First-principles data

amorphous As2Se3, one HF molecule, at one cell's lowest site, centred 3.04 Å from the nearest atom of the undisturbed glass, closest contact H to Se 2.23 Å, at rest by r²SCAN+rVV10 (remark: a learned potential made the glass) -> q_Bader(molecule) -0.10 e, intramolecular bond length 0.962 Å, displacement of the most displaced atom of the amorphous host 0.15 Å, ΔE_strain of the amorphous host 0.03 eV